DFT results

* WSeTe, ultrathin sheet, two layers, turned 180°, Se over W: HSE03 calculated smallest valence-to-conduction band gap at the same k-point 1.009 eV
* Bi2Te2S, ultrathin sheet, two layers, turned 180°, Te over Te: HSE06@PBE calculated energy band gap 1.2 eV
* Mg2SeS [P4/nmm], 2 + 2 superlattice: PBE0@PBE calculated energy band gap 3.9 eV
* Sr6SnGeO2 [Pmma], 2 + 2 superlattice: MACE-MPA-0+D3(BJ) (machine-learned potential) formation enthalpy -1.6 eV atom⁻¹
* ZrS2, ultrathin sheet: HSE E_vac − E_VBM 7.1 eV
* Ga4N2AsP [P21], 2 + 2 superlattice: PET-OMAD-S (machine-learned potential) atomic volume 16 Å^3/atom
* YTaO4 [I-4m2]: HSE06@PBE calculated energy band gap 4.4 eV; vs experiment: YTaO4 (phase not stated): optical gap = 5.0 eV (luminescence excitation spectrum)
* PtS2, ultrathin sheet, two layers, parallel, S over S: MS2 electron affinity 4.6 eV
* NaBiTe2 [I4_1/amd]: r²SCAN+rVV10 calculated energy band gap 0.6 eV
* CsLuS2 [R-3m]: SevenNet-l3i5 (machine-learned potential) atomic volume 28 Å^3/atom
* Co3Ir [P6_3/mmc]: GGA-PBE calculated energy band gap 0.0 eV
* CoNiTa4 [P4/mmm], 1 + 1 superlattice: GGA-PBEsol crystallographic density D_x 13.77 g/cc, mean NN distance 2.540 Å, cell parameter a 4.155 Å, length of lattice vector c 5.878 Å, average bond length from Ni to its 8 closest atoms 2.552 Å, average bond length from Co to its 8 closest atoms 2.538 Å